DFT results

Within PBEsol, Cd substituting for Ga (site 6 of 8) in Ga4P3As [R3m] (1 in 24) is found to have an energy of substitution of 1.39 eV.
As measured, AlFe3 (Fm-3m) has a = 5.793 Å (D03, XRD). cubic AlFe3 [Fm-3m] was studied in r2SCAN, where its unit-cell edge length a equals 5.786 Å.
β-Mn-type Al2Mo3C was studied in PBEsol, where its D(E) averaged from about 0.4 eV below to about 0.4 eV above E_F equals 0.663 states/eV per atom.
Within r2SCAN, W_Nb in a sheet of Nb3Br8 (1 in every 9 substituted) (remark: doubtful: the average over energy may be far from the value at the Fermi level itself, and can even change the other way) is found to have a D(E) averaged from about 0.4 eV below to about 0.4 eV above E_F of 0.217 states/eV per atom.
As_N in tetragonal Al3GaN4 [I-42m] (1 in every 20 substituted) was studied in r2SCAN, where its unit-cell edge length a equals 4.459 Å, its c lattice constant equals 8.929 Å, its ⟨d⟩ from the doped site to its 4 NNs equals 2.253 Å and its atomic volume change ΔΩ/Ω_0 equals 4.131 %.
Within vdW-DF-C09, V_In^× in orthorhombic Al4GaIn2P7 [Imm2] (28-site supercell) is found to have a theoretical energy gap between occupied and unoccupied states of 0.000 eV.
Within HSE06+D3(BJ), a 2D sheet of trigonal Ti2HfTe6 [P-31m] (2L) is found to have a theoretical band gap E_g of 0.00 eV.
The (10-11) facet of trigonal Mg2CaP2O8 [P-3] (7.7 Å thick film) was studied in BEEF-vdW, where its CBM depth below vacuum equals 2.53 eV.